Calculated properties

In2S3 (P-3m1), no spin by r2SCAN+rVV10 => energy of formation -0.73 eV/atom; vs experiment: In2S3 (I41/amd): formation enthalpy = -355.8 kJ/mol (298 K)
trigonal Co₂AlSi₂ (10-10) surface (P3m1, #156), no spin by r2SCAN meta-GGA => surface energy 2.09 J/m2
PtTiTe2 (P3m1) by r2SCAN+rVV10 => calculated band gap 0.39 eV
Ra2BiAlO6 (Fm-3m) by r2SCAN meta-GGA => volume 14.1 Å³/atom
monoclinic Nb₅Co₄Ge (C2/m, #12) by r2SCAN meta-GGA => energy of formation -0.11 eV/atom
rhombohedral Cu₂FeRh₃O₇ (R3m, #160) by r2SCAN+U => bulk modulus 196 GPa
orthorhombic CdMnGeO₄ (Pnma, #62) by r2SCAN+U+rVV10 => bulk modulus 131 GPa
orthorhombic Sr₂MnOS₃ (Cmc2₁, #36) by r2SCAN meta-GGA => largest atomic moment 4.13 μB, magnetisation 0.00 T, lead of parallel spins over the best other order -50 meV per magnetic atom
triclinic MnFeO₃ (P-1, #2), transition: Curie by HSE06 fit to orders => mean-field Curie temperature by the fit to orders in HSE06 582 K, Curie-Weiss temperature by the fit to orders in HSE06 -612 K, magnon bandwidth by the fit to orders in HSE06 79 meV, spin-wave stiffness by the fit to orders in HSE06 1100 meV Å²
Ta2PtSn3 (P-4m2) by r2SCAN meta-GGA => net moment 0.00 μB/atom
orthorhombic LaMg₂GaO₅ (Cmcm, #63) by r2SCAN meta-GGA => volume 11.2 Å³/atom
triclinic GeBN₂Cl (P1, #1) by r2SCAN+rVV10 => density 2.84 g/cm³, energy above competing phases 41 meV/atom, cohesive energy 5.15 eV/atom
hexagonal In₃As₅F₁₂ (P6₃mc, #186), start: HSE06 by derived from G0W0 from HSE06 => widening of HSE06's gap by G0W0 1.76 eV
rhombohedral Ge₆Sb (R-3m, #166) by r2SCAN meta-GGA => volume 25.1 Å³/atom
spinel Y₂MgTe₄ (311) surface by r2SCAN meta-GGA => surface energy 0.53 J/m2
tetragonal ScNbF₇ (I4/mmm, #139) by HSE06+D3 => calculated band gap 4.11 eV